{"compound": "MgSiNSb", "space_group": "#156", "method": "RPBE", "lowest zone-center optical phonon frequency (negative if imaginary) [cm-1]": 116.7}
{"compound": "Ga3P2As", "space_group": "P3m1", "method": "MACE-MPA-0 (machine-learned potential)", "lowest zone-center optical phonon frequency (negative if imaginary) [cm-1]": 65.56}
{"compound": "SnGe10Si", "space_group": "Pm", "method": "PET-OMAD-S (machine-learned potential)", "lowest zone-center optical phonon frequency (negative if imaginary) [cm-1]": 40.20}
{"compound": "ordered Cd0.25Zn0.75S0.75Se0.25", "space_group": "#156", "system": "+4.5% biaxial strain in the (0001) plane, other dimensions held", "method": "Stillinger-Weber (force field)", "lowest zone-center optical phonon frequency (negative if imaginary) [cm-1]": 48.87}